Relaxed structures from a DFT study of the reaction O-Mo(NtBu)2(NMe2)* + H2O → O-Mo(NtBu)(NHtBu)(NMe2)(OH)* (addition across a double bond; following O-H* + Mo(NtBu)2(NMe2)2 → O-Mo(NtBu)2(NMe2)* + HNMe2; the grafted Mo is bonded to one O of the surface) on α-cristobalite SiO2(101) with 4.9 single silanols per nm²

They can include metastable forms and reference structures, such as a clean host or a free molecule. Learned potentials proposed many of the starting structures, and made any amorphous part.

A slab (C10H41MoN3O65Si32), relaxed in r2SCAN+rVV10 with the first 40 atoms held:
152
Lattice="12.8567 0 0 -2.0524 12.6918 0 0 0 27.5" pbc="T T F"
H 7.08 2.814 6
H 3.353 5.987 6
H -0.375 9.16 6
H 8.755 12.333 6
H 1.73 0.184 6.474
H 10.859 3.357 6.474
H 7.132 6.53 6.474
H 3.405 9.703 6.474
O 5.86 1.102 7.332
O 2.133 4.275 7.332
O 11.262 7.448 7.332
O 7.535 10.621 7.332
Si 6.589 2.542 7.355
Si 2.862 5.715 7.355
Si -0.866 8.888 7.355
Si 8.264 12.061 7.355
Si 2.254 0.294 7.843
O 9.266 0.518 7.774
Si 11.383 3.467 7.843
O 5.539 3.691 7.774
Si 7.656 6.64 7.843
O 1.812 6.864 7.774
Si 3.929 9.813 7.843
O 10.942 10.037 7.774
O 0 2.816 7.898
O 9.129 5.989 7.898
O 5.402 9.162 7.898
O 1.675 12.335 7.898
Si 5.232 0.017 8.345
O 2.383 1.84 8.29
Si 1.505 3.19 8.345
O 11.512 5.013 8.29
Si 10.634 6.363 8.345
O 7.785 8.186 8.29
Si 6.907 9.536 8.345
O 4.058 11.358 8.29
O 7.806 2.577 8.414
O 4.078 5.75 8.414
O 0.351 8.923 8.414
O 9.48 12.096 8.414
Si 5.38 4.893 8.847
Si 1.65 8.063 8.849
Si 10.779 11.239 8.849
Si 9.102 1.72 8.851
O 10.409 2.67 8.865
O 6.679 5.852 8.861
O 2.951 9.021 8.864
O -0.774 12.192 8.867
O 5.209 0.641 9.835
O 1.548 3.818 9.83
O 10.688 7.016 9.817
O 6.927 10.179 9.828
O 5.215 4.299 10.336
O 1.461 7.455 10.334
O 10.579 10.661 10.347
O 8.875 1.166 10.351
O 9.263 5.313 11.2
Si 4.607 0.448 11.321
O 0.137 2.143 11.266
Si 0.92 3.563 11.291
Si 10.027 6.739 11.254
O 5.44 8.571 11.261
Si 6.27 9.959 11.284
O 1.766 11.723 11.382
O -0.128 4.755 11.617
O 8.989 7.927 11.594
O 5.301 11.191 11.646
O 3.615 1.665 11.691
Si 9.422 1.357 11.862
Si 5.721 4.563 11.851
Si 1.961 7.665 11.858
Si 11.079 10.834 11.874
O 10.891 0.707 11.986
O 7.186 3.929 12.102
O 3.429 7.039 12.098
O -0.307 10.219 12.094
O 5.869 6.142 12.152
O 2.079 9.233 12.209
O 9.572 2.917 12.264
Si 8.732 4.292 12.348
Si 4.965 7.466 12.349
O -1.663 12.399 12.291
O 5.824 0.487 12.379
Si 12.405 1.102 12.358
O 2.067 3.609 12.423
O 11.181 6.755 12.389
O 7.447 9.909 12.397
Si 1.239 10.597 12.422
Si -0.353 5.891 12.744
Si 8.767 9.046 12.741
Si 3.432 2.816 12.836
O 4.666 3.862 12.836
O 0.91 6.897 12.826
O 10.036 10.049 12.836
Si 5.076 12.323 12.791
O 8.423 0.593 12.872
O 12.544 1.753 13.838
O 8.946 5.014 13.8
O 5.125 8.05 13.856
O 1.447 11.118 13.926
H -0.518 12.593 13.856
H 9.849 4.974 14.146
H 6.007 8.324 14.134
O -0.684 5.192 14.182
H 8.636 7.357 14.193
O 8.499 8.313 14.173
O 3.339 2.22 14.32
H -0.321 4.309 14.322
O 4.842 11.663 14.255
H 0.367 1.315 14.4
H 3.928 11.4 14.415
H 2.731 1.438 14.456
O 1.736 0.222 14.745
H 2.703 8.425 14.67
H 1.362 7.549 15.435
H 9.819 10.979 15.383
H 10.705 8.778 15.537
C 2.374 7.927 15.58
Mo 0.681 11.304 15.723
H 3.039 7.08 15.759
H -0.446 8.503 15.917
N -1.07 10.515 15.942
H 10.744 12.343 16.042
H 4.304 9.805 16.081
C 10.559 11.279 16.133
C -1.318 9.098 16.169
N 1.634 10.04 16.431
H 2.731 0.933 16.509
H 5.507 1.261 16.565
C 2.447 8.899 16.764
N 3.132 0.084 16.898
C 3.901 9.338 16.979
H 3.754 12.257 16.961
H 10.143 11.064 17.125
H 4.506 8.456 17.198
H 11.26 8.913 17.215
C 5.492 0.525 17.372
H 3.689 2.541 17.753
H 3.987 10.034 17.813
H 0.858 7.929 17.887
C 4.086 0.42 17.971
C 1.892 8.239 18.033
H 6.215 0.827 18.134
H 2.489 7.355 18.264
C 3.662 1.778 18.534
H 2.242 11.079 18.672
H 2.65 1.727 18.941
H 1.936 8.919 18.885
C 1.984 12.059 19.069
H 4.34 2.085 19.332
H 0.983 12.001 19.5
H 2.694 12.307 19.86
